Al3Zn2 in R-3m, no. 166 by HSE06 (remark: doubtful: it includes the strain energy of another functional's geometry) => formation enthalpy 0.03 eV atom⁻¹
Bi2Ge2S2Te3 in R3m, no. 160 by rVV10 => C33 37.81 GPa, C44 16.72 GPa, Hill-averaged Poisson ratio 0.306
Li2TiF6 in P-31m, +1.12% shear strain between [0001] and [1-100] by PBEsol => softest optical mode frequency at q = 0 (negative if unstable) 168.3 1/cm, average high-frequency dielectric constant 2.580, static refractive index n(0) averaged over directions 1.606
Al3Ga2InSb6 in P3m1, no. 156, at p = 2 GPa by LDA => average volume per atom 28.5 Å³/atom
Ge3SiSn2 in P3m1, no. 156 by optB88-vdW => formation enthalpy 0.11 eV atom⁻¹
GeSi6C in R3m by HSE06 => calculated energy gap 0.00 eV
In5As2Sb3 in Imm2, -4.5% biaxial strain in the (001) plane, other dimensions held by PBEsol => calculated energy gap 0.00 eV; vs measured: unstrained InAs0.4Sb0.6 (alloy, F-43m): optical gap 0.1 eV (298 K, approximate composition of gap minimum; may be raised by Moss-Burstein shift, optical absorption)
LaSi2SrZn2 in P-3m1, no. 164 by PBEsol => C44 43.57 GPa, direction-averaged ωp 2.524 eV, free-carrier plasma energy in the ab plane 3.008 eV, intraband plasma frequency ωp (E ∥ c) 1.012 eV, orientationally averaged ρλ figure of merit 27.46 10⁻¹⁶ Ω m², resistivity–mean free path product in the basal plane 19.86 10⁻¹⁶ Ω m²